Calculations on an interstitial chlorine atom in trinickel silicide (Ni3Si) (#221) (alternative low-energy site, Cl coordinated by 6 Ni, host Ni displaced off lattice sites, 1.15 Å from the nearest ideal Ni site) with r2SCAN meta-GGA (remark: rough, from a coarse k-mesh) yield a relaxation volume of 27.3 Å³.
With r2SCAN meta-GGA, we obtain for the titanium–zinc complex (Ti_Ga–Zn_Ga) in monoclinic gallia (minimum-energy configuration at every charge state) (remark: not checked against measurements) a relaxation volume (charge -1, Fermi level at the valence band top) of 6.5 Å³ and a relaxation volume (charge -1, Fermi level at the conduction band bottom) of -0.7 Å³.